Task: estimate the LAK on r2SCAN geometries result for MgZnO2 (Pmc2₁) with 3.12% Ce on the Zn site, 6.6×10²⁰ Ce atoms/cm³ (ordered alloy, periodically repeated neutral dopants, lattice constants fixed at the undoped r2SCAN values, no SOC) (remark: not checked against measurements).
Answer: projection of the CBM state onto Ce 4.1 % and conduction band edge spin splitting (minority minus majority) 0.014 eV